DFT results

According to PBE0-D3(BJ), the gas-phase reaction TiH → Ti + H has a Ti-H bond distance to the departing ligand in the reactant complex of 1.757 Å, an overall Wiberg-Mayer bond order between the leaving ligand and the rest of the complex of 0.84, a compliance-based force constant of the bond that breaks of 143 N/m, a sum of Bader atomic charges over the leaving ligand in the reactant of -0.58 e and a bond snapping energy (electronic, unrelaxed fragments) of 257 kJ mol⁻¹.
At the PBE0-D3(BJ) level, the gas-phase reaction TiH(NMe2)3 → Ti(NMe2)3 + H shows a Ti-H bond distance to the departing ligand in the reactant complex of 1.736 Å, an overall Wiberg-Mayer bond order between the leaving ligand and the rest of the complex of 0.77, a compliance-based force constant of the bond that breaks of 151 N/m, a sum of Bader atomic charges over the leaving ligand in the reactant of -0.55 e and a bond snapping energy (electronic, unrelaxed fragments) of 304 kJ mol⁻¹.